| crystal | case | theory | remark | initial-state In 1s binding-energy shift (relative to its element's mean in the defect-free film) [eV] | initial-state In 1s binding-energy shift (relative to the same atom without the defect) [eV] |
|---|---|---|---|---|---|
| amorphous In-Ga oxide (In:Ga = 1:1) | In atom (bonded to 6 O; 2.80 Å from the defect) at an O vacancy holding one H (charge -1; as H on metal; the missing O was bonded to 3 In and 1 Ga; nearest metals Ga at 1.7 Å, In at 1.8 Å, In at 2.5 Å, Ga at 3.6 Å and Ga at 3.7 Å) | r2SCAN | not checked against measurements; a learned potential made the glass; metals trap two of the electrons, and in HSE06 such forms are almost never as stable as charge +1; without the cell's charged background, about 0.2 eV higher per unit of positive charge; with the core hole its sign may differ | -0.02 | 0.19 |
| a-InGaZnO4 cooled at a rate of 3 × 10¹² K/s | In atom (bonded to 5 O; 3.20 Å from the defect) at an O vacancy holding one H (charge -1; as H on metal; the missing O was bonded to 1 In and 2 Ga; nearest metals Ga at 1.6 Å, In at 1.6 Å, Ga at 2.2 Å, In at 3.1 Å and Ga at 3.6 Å) | r2SCAN | not checked against measurements; a learned potential made the glass; metals trap two of the electrons, and in HSE06 such forms are almost never as stable as charge +1; without the cell's charged background, about 0.2 eV higher per unit of positive charge; with the core hole its sign may differ | 0.03 | -0.01 |
| amorphous In-Ga oxide (In:Ga = 1:2) | In atom (bonded to 6 O; to 5 O without the defect; 3.58 Å from the defect) at interstitial H (charge -1; as a hydroxyl; nearest metals Ga at 2.3 Å, Ga at 2.5 Å, In at 2.7 Å, Ga at 2.9 Å and In at 3.1 Å) | r2SCAN | not checked against measurements; a learned potential made the glass; metals trap two of the electrons, and in HSE06 such forms are almost never as stable as charge +1; without the cell's charged background, about 0.2 eV higher per unit of positive charge; with the core hole its sign may differ | -0.20 | -0.18 |
| amorphous InGaZnO_x (In/Ga/Zn molar ratio 3/1/2) | In atom (bonded to 5 O; to 6 O without the defect; 3.69 Å from the defect) at interstitial H (charge -1; as a hydroxyl; nearest metals Zn at 2.3 Å, In at 2.4 Å, In at 2.7 Å, In at 2.8 Å and In at 3.0 Å) | r2SCAN | not checked against measurements; a learned potential made the glass; metals trap two of the electrons, and in HSE06 such forms are almost never as stable as charge +1; includes a lasting rearrangement of the glass; without the cell's charged background, about 0.2 eV higher per unit of positive charge; with the core hole its sign may differ | 0.52 | 0.35 |